DFT results

Ru$_{2}$CoNi$_{2}$Al$_{5}$ in P4/mmm, tetragonal, neutral Al-on-Ni antisite defect, supercell of 40 atoms; GGA-PBEsol; average DOS within approximately ±0.4 eV of the Fermi level 0.485 states/eV per atom; degree of spin polarisation around E$_{F}$ 1.40 %; highest spin magnetic moment among all atomic sites 0.494 μ_B
Ca3Bi2Sb in P63/mcm, (10-10) surface, 14.3 Å film; SCAN+rVV10 (remark: doubtful); electron work function 3.9 eV
IrRhZnAl (110) in F$\bar{4}$3m, cubic, film thickness 6.3 Å; r2SCAN meta-GGA; electron work function 4.8 eV
Ag$_{2}$Te$_{3}$ (001) in Immm, orthorhombic, film thickness 14.9 Å; HISS; calculated band-gap energy 0.0 eV
h-BTO, Ti-site Ag (site 1 of 2), site fraction 1/6; r2SCAN meta-GGA; lattice parameter a 5.763 angstrom; length of lattice vector c 14.05 angstrom; ⟨d⟩ from the doped site to its 6 NNs 2.091 angstrom; change in average atomic volume 1.977 %
Ag$_{2}$SnSe$_{2}$Te in Cm, monoclinic, Te-site As, site fraction 1/6; HSE06 hybrid DFT; calculated width of the largest electronic gap close to E$_{F}$ 0.724 eV; calculated electronic gap between occupied and empty levels 0.000 eV
PdNiCu$_{4}$, slab model of the (110) surface, thickness ~9 Å, Ag replacing the outermost Cu atoms; GGA-PBEsol (remark: doubtful); average DOS within approximately ±0.2 eV of the Fermi level 0.516 states/eV per atom
Ti$_{3}$Zn$_{2}$O (001) in P4$_{1}$32, cubic, film thickness 5.1 Å; GGA-PBEsol; average DOS within approximately ±0.2 eV of the Fermi level 1.069 states/eV per atom
SrRuIrGa2 in I-4m2, (100) surface, 10.6 Å film; HSE03; calculated band-gap energy 0.0 eV
Ti$_{3}$Ga$_{2}$O in P4$_{1}$32, cubic, Ga-site Al, site fraction 1/8; r2SCAN meta-GGA; lattice parameter a 6.829 angstrom; ⟨d⟩ from the doped site to its 12 NNs 2.770 angstrom; change in average atomic volume 0.267 %
ScZrRuCo (110) in P4mm, tetragonal, film thickness 9.0 Å; mBEEF (remark: doubtful); electron work function 4.2 eV
Y$_{2}$Pd$_{5}$Si$_{2}$ in P4/mmm, tetragonal, Si-site Ge, site fraction 1/8; r2SCAN meta-GGA; lattice parameter a 4.143 angstrom; length of lattice vector c 8.981 angstrom; ⟨d⟩ from the doped site to its 5 NNs 2.463 angstrom; change in average atomic volume 0.457 %
TaSn$_{4}$Se$_{10}$ in P$\bar{3}$m1, trigonal, neutral Sn vacancy (site 2 of 2), supercell of 45 atoms; rVV10 (remark: doubtful: the cells may differ in a second way, such as a distortion that only some of them made, so their differences needn't come from the stated change); average DOS within approximately ±0.4 eV of the Fermi level 0.246 states/eV per atom
ordered Zr$_{0.5}$Ti$_{0.5}$Te$_{2}$ in P2/m, monoclinic; PBEsol+DMFT; maximum PM-phase persistent d-shell moment 0.110 μ_B; highest instantaneous on-site magnetic moment of the d electrons 1.535 μ_B
YScNb$_{2}$O$_{8}$ in I$\bar{4}$, tetragonal; SevenNet-l3i5 (machine-learned potential); E$_{f}$ -3.0 eV/atom
ordered GeS$_{0.25}$Se$_{0.75}$ in P2$_{1}$/m, monoclinic, two-dimensional (2D) nanosheet, N = 2 layers; HSE06 hybrid DFT; electron effective mass m* 0.19 m₀
MgRuIn$_{2}$ in Cmcm, orthorhombic; HSE12s; calculated band-gap energy 0.0 eV
Mo5S3Se7 in Cm; PET-OMAD-S+D3(BJ) (machine-learned potential); lowest zone-center optical phonon frequency (negative if imaginary) 63.54 1/cm
LaAg$_{2}$Al$_{2}$ in Cmme, orthorhombic, Ag-site Pt (4-fold site), site fraction 1/12; PET-OMAD-S (machine-learned potential); substitutional energy -1.6 eV
Tl$_{2}$Cu$_{2}$ZrS$_{4}$ (010) in C2/m, monoclinic, film thickness 3.7 Å; r2SCAN meta-GGA; surface energy per unit area 0.4 J m⁻²
Li$_{2}$Ga$_{2}$Se$_{3}$S in C2, monoclinic; WC (remark: doubtful: it includes the strain energy of another functional's geometry); energy of mixing ΔE$_{mix}$ (reference states: LiGaS$_{2}$ and LiGaSe$_{2}$, both in space group I$\bar{4}$2d) 2.509 meV atom⁻¹
Ti$_{2}$GaC MAX phase in P6$_{3}$/mmc, hexagonal, Ga-site vanadium, doped with 25% vanadium; r2SCAN meta-GGA; average DOS within approximately ±0.4 eV of the Fermi level 0.519 states/eV per atom
ZnGa$_{3}$Al$_{12}$ in P4/mmm, tetragonal, neutral Al-on-Ga antisite defect (site 1 of 2), 32 atoms per supercell, pure elements as reference; GGA-PBEsol; defect formation energy -0.1 eV
Ba$_{2}$IrO$_{4}$ (001) in I4/mmm, tetragonal, film thickness 6.6 Å; MACE-MPA-0 (machine-learned potential); surface energy per unit area 0.4 J m⁻²